{"compound": "La2Mn3AuSi4", "space_group": "P-4m2", "method": "LDA", "remark": "doubtful", "density of electronic states g(E) within roughly 0.2 eV on either side of the Fermi level [states/eV per atom]": 0.919}
{"compound": "In3AlN4", "space_group": "Pm", "method": "r²SCAN", "average distance from the Al site to its 4 nearest neighbors [angstrom]": 1.942}
{"compound": "In2Al3NP4", "space_group": "Cm", "system": "-2% biaxial strain in the (010) plane", "method": "GGA-PBEsol", "direction-averaged hole mass mh (harmonic mean) [mₑ]": 0.440, "strain energy Es [meV per atom]": 9.190, "mean in-plane normal stress in the tension-positive convention [GPa]": -3.685}
{"compound": "Ga2Al2P3As", "space_group": "Amm2", "system": "+2.4% uniaxial strain along [010]", "method": "LDA", "strain energy Es [meV per atom]": 4.677, "axial stress under uniaxial loading (tensile positive) [GPa]": 3.020}
{"compound": "ordered Mo0.5W0.5S2", "space_group": "P-6m2", "system": "+1% (0001) biaxial strain, out-of-plane dimension fixed", "method": "PET-OMat-S+D3(BJ) (machine-learned potential)", "remark": "without LO-TO splitting", "highest Γ-point phonon frequency [cm^-1]": 457}
{"compound": "V5HfCN5", "space_group": "P3m1", "system": "-3.6% (0001) biaxial strain, out-of-plane dimension fixed", "method": "LAK", "density of electronic states g(E) within roughly 0.4 eV on either side of the Fermi level [states/eV per atom]": 0.532}
{"compound": "Zr3N2O3", "space_group": "Cmc21", "system": "-2.25% (001) biaxial strain, out-of-plane dimension fixed", "method": "r²SCAN", "mean in-plane normal stress in the tension-positive convention [GPa]": -11.49}
{"compound": "AlAgTi", "space_group": "P3m1", "system": "at the lattice parameters of TiCuAl", "method": "MACE-MPA-0 (machine-learned potential)", "polycrystalline shear modulus in the Voigt-Reuss-Hill approximation [GPa]": 31.85, "Hill-averaged Young's modulus [GPa]": 89.90, "C11 [GPa]": 217.6, "C12 [GPa]": 133.3, "C13 [GPa]": 128.0, "C33 [GPa]": 326.6}
{"compound": "In3Se2S", "space_group": "Cm", "method": "LDA", "volume per atom [Å3/atom]": 27}
{"compound": "Ta2Se5", "space_group": "Pmm2", "method": "SevenNet-0 (machine-learned potential)", "volume per atom [Å3/atom]": 27}
{"compound": "Fe3Pt5", "space_group": "Pm", "method": "EAM (force field)", "remark": "without LO-TO splitting", "highest Γ-point phonon frequency [cm^-1]": 255}
{"compound": "WTi4C5", "space_group": "R-3m", "method": "SevenNet-0 (machine-learned potential)", "volume per atom [Å3/atom]": 10}